DFT results

crystal	symmetry	method	remark	result
Be2SeS	Imma, #74	r²SCAN+D3(BJ)	-	hole mass (harmonic mean over directions) 0.648 m_e; highest zone-centre vibration of the computed cell 678.7 cm⁻¹; energy of mixing from BeSe and BeS in the P4/nmm structure 1.661 meV/atom
Cd8S6TeSe	Pm	LDA	-	hole mass (harmonic mean over directions) 0.250 m_e
InGa2B2As5	R3m	HSE06	doubtful: the gap is so narrow that the bands may be inverted	hole mass (harmonic mean over directions) 0.143 m_e
Pb5S4Se	R-3m, #166	vdW-DF-cx	doubtful: the gap is so narrow that the bands may be inverted	hole mass (harmonic mean over directions) 0.107 m_e
Sr2CaPbS4	P2/m, #10	GLLB-SC	-	hole mass (harmonic mean over directions) 0.703 m_e
Ba2Mg2As2O	P63/mmc, #194	PBEsol	-	hole mass (harmonic mean over directions) 0.508 m_e; shear modulus (Hill average) 31.04 GPa; Young's modulus (Hill average) 77.70 GPa; elastic constant C11 94.03 GPa; elastic constant C12 46.99 GPa
La4S2TeSeH4	C2/m, #12	r²SCAN	-	hole mass (harmonic mean over directions) 0.758 m_e; highest zone-centre vibration of the computed cell 1061 cm⁻¹; energy of mixing from La2SSeH2 and La2STeH2 in the P-3m1 structure 11.12 meV/atom
CsRbSe	F-43m, #216	r²SCAN	doubtful	hole mass (harmonic mean over directions) 2.347 m_e
AgHg2ScSe3S	Cm, #8	AM05	doubtful	hole mass (harmonic mean over directions) 0.648 m_e
SrCaNCl	P-6m2, #187	r²SCAN	doubtful	hole mass (harmonic mean over directions) 3.079 m_e
Ba2Ca2SiGeO8	Pm, #6	GAM	doubtful	hole mass (harmonic mean over directions) 2.952 m_e
Sc4InYN6	C2/m	PBEsol	-	hole mass (harmonic mean over directions) 0.469 m_e; shear modulus (Hill average) 132.6 GPa; Young's modulus (Hill average) 324.7 GPa; Poisson's ratio (Hill average) 0.224; longitudinal speed of sound in a polycrystal 8.292 km/s